When the (0001) surface of LaInO3 (R-3) is calculated with r2SCAN, the surface formation energy is 1.0 J m⁻².
We ran HSE06 on CuScO2 (P2/c) (wavelength: 193) and found that its n(193 nm, HSE06) is 2.27 and its Δn at 193 nm (HSE06 bands) is 0.491.